{"compound": "Pt2ScSi2", "space_group": "No. 129", "system": "(100) surface, t_film = 7.7 Å", "method": "hybrid DFT (HSE06)", "remark": "doubtful: it includes the strain energy of another functional's geometry", "surface energy [J/m²]": 1.68}
{"compound": "In2Ca2S5", "space_group": "No. 164", "method": "PET-OMAD-S+D3(BJ) (machine-learned potential)", "lowest optical phonon at the zone centre (negative if imaginary) [cm⁻¹]": 18.05}